[DFT (r2SCAN)] Na2CaLuF8 in I-4m2, no. 119: occupation n_5d per Lu atom = 1.0, lutetium 5d band centre (filled states only, Fermi level at zero) = -2.35 eV, occupation n_4f per Lu atom = 13.8, lutetium 4f band centre (filled states only, Fermi level at zero) = -1.43 eV, occupation n_2p per F atom = 5.6, fluorine 2p band centre (filled states only, Fermi level at zero) = -1.40 eV
[hybrid DFT (HSE06)] SnP15 in P-1, no. 2: theoretical E_g = 0.00 eV
[DFT (r2SCAN)] Ca2La2N3 in C2/m, no. 12: modulus of rigidity (G) = 45.1 GPa, Young's modulus = 113 GPa, Poisson's ratio = 0.25, theoretical density = 4.71 g cm⁻³, bulk modulus of elasticity = 73.7 GPa, universal elastic anisotropy (A_U) = 0.23
[r2SCAN+U shifted to the HSE06 gap] Na6NiF8 in Fm-3m: energy at which direct absorption first reaches 10 per micrometre = 8.17 eV, direct optical absorption coefficient α at λ = 589 nm = 0.00 per μm, ideal solar cell efficiency for a 0.5 μm thick absorber with direct absorption only = 0.0 %
[DFT (r2SCAN)] Hf2Ti3C4 in C2/m, no. 12: D(E_F) with spin-orbit interaction = 0.26 per eV per atom, SOC-corrected cohesive energy = 7.21 eV atom⁻¹
[DFT (r2SCAN)] MgRhPd14 in Amm2: on-site magnetic moment m_Rh = 1.13 Bohr magnetons
[DFT (r2SCAN)] Si(PO4)(OH) in C2/c, no. 15: occupation n_2p per O atom = 5.1, barycentre of the filled part of the O 2p band referenced to the valence band edge E_v = -3.59 eV
[DFT (r2SCAN)] Sr2Zn3Al4Si in P-4m2: interband ε_2 averaged over 800–2500 nm = 31
[DFT (r2SCAN)] BaIn6Ga2 in P4/mmm, no. 123: shortest Ga–Ga distance = 2.56 Å, In–Ga nearest-neighbor distance = 2.90 Å, shortest In–In distance = 3.31 Å, Ba–Ga nearest-neighbor distance = 3.54 Å
[r2SCAN+rVV10] TmBr2F in Immm, no. 71: conduction-band effective mass along a = 0.32 m_e, m_e*[001] = 1.1 m_e, electron effective mass along the b axis = 2.8 m_e
[DFT (r2SCAN)] HfTi2Ni2Pd2As4 in Pm, no. 6: EFG tensor eigenvalue V_zz for Hf = -12.3 ×10²¹ V/m², η of the EFG at Hf = 0.82, absolute value of the nuclear quadrupole coupling constant of hafnium = 1000 MHz, maximum hafnium nuclear quadrupole resonance (NQR) frequency = 199 MHz
[r2SCAN+rVV10] CuClF4 in P2/c: mean Bader atomic volume of copper = 7.3 Å^3, mean Bader atomic volume of chlorine = 23.8 Å^3, mean Bader atomic volume of fluorine = 13.8 Å^3